{"compound": "Mg2Cd4SeTe5", "space_group": "P3m1", "method": "PET-MAD-S 1.6 (machine-learned potential)", "compression modulus [GPa]": 38}
{"compound": "Al3Fe2Mn", "space_group": "Cmmm", "method": "HSE06", "density of states within about 0.4 eV of the Fermi energy [states/eV per atom]": 0.284, "maximum site-projected spin moment [Bohr magnetons]": 3.687}